When Mn4Al2B4O12Te (I-42m) is calculated with r2SCAN+U, the weak magnetisation μ0M is 6.5 mT.